Formula; Symmetry; System; Functional; Result
NaPoSe2; I41/amd; (110) surface, 8.4 Å film; DFT (PBEsol); calculated Eg 0.51 eV
CdIn2S2Se2; C2; Pb substituting for In (site 1 of 2), on 1 of 10 sublattice sites; DFT (PBEsol); "net μ_spin per cell 0.926 μB; maximum local spin moment 0.146 μB"